Calculated properties

Task: estimate the optB88-vdW//rev-vdW-DF2 result for AlH2(CH2CHCH2) on Al/Ir-terminated IrAl(110) (remark: the same calculation in rev-vdW-DF2 missed its lab check; a bond is so stretched that an adsorbate may be little more than its pieces).
Answer: adsorption energy (negative if bound) -3.56 eV and formation energy (against Al(s), CH4(g) and H2(g)) 0.35 eV

Task: estimate the RPBE-D3//r²SCAN+rVV10 result for AlMe2Cl adsorbed on β-Si3N4(0001) with 6.0 OH and 6.0 NH per nm² (intact molecule, surface coverage 0.67 nm^-2) (remark: not checked against measurements; counts from the monomer, though the vapour can be largely dimers; the surface is metastable, as it has a lower form; a bond of the surface opens).
Answer: adsorption energy (negative if bound) -1.32 eV

Task: estimate the rev-vdW-DF2//r²SCAN+rVV10 result for MeSO3H adsorbed on dried amorphous SiO2, with strained, exposed Si and 1.4 free OH per nm² (coverage 0.69 per nm², intact) (remark: the same calculation in r2SCAN+rVV10 missed its lab check; one small patch, and a learned potential made the glass; the surface is metastable, as it has a lower form; at best metastable, as a reacted form is lower in r2SCAN+rVV10).
Answer: adsorption energy (negative if bound) -1.15 eV

Task: estimate the rev-vdW-DF2//r²SCAN+rVV10 result for Mo(CO)6 adsorbed on OH-terminated amorphous HfO2 (6.7 OH nm⁻²) (intact molecule, surface coverage 0.84 nm^-2) (remark: not checked against measurements; one small patch, and a learned potential made the glass).
Answer: adsorption energy (negative if bound) -0.57 eV

Task: estimate the RPA+rSE@PBEsol//r²SCAN+rVV10 result for AlMe2Cl adsorbed on amorphous InGaZnO4 with 6.9 OH per nm² (intact molecule, surface coverage 0.86 nm^-2) (remark: not checked against measurements; one small patch, and a learned potential made the glass; counts from the monomer, though the vapour can be largely dimers; the surface is metastable, as it has a lower form; a bond of the surface opens).
Answer: adsorption energy (negative if bound) -2.12 eV

Task: estimate the RPA@PBEsol//r²SCAN+rVV10 result for HF/hydroxylated β-Ga2O3(010) with terminal and bridging OH coverages of 5.8 and 5.8 nm⁻² respectively (intact molecule, surface coverage 0.73 nm^-2) (remark: not checked against measurements; at best metastable, as a reacted form is lower in r2SCAN+rVV10).
Answer: adsorption energy (negative if bound) -0.63 eV

Q: What does r²SCAN+rVV10 give for CH2F2 adsorbed on bare Ge(100), with buckled dimers (p(2×2)) (coverage 0.78 per nm², intact) (remark: this method missed its lab check)?
A: The adsorption energy (negative if bound) is -0.33 eV.

Q: What does vdW-DF2 give for SiH4 on an otherwise clean Cu(111) surface (intact molecule, surface coverage 1.14 nm^-2) (remark: the same calculation in r2SCAN+rVV10 missed its lab check)?
A: The adsorption energy (negative if bound) is -0.19 eV.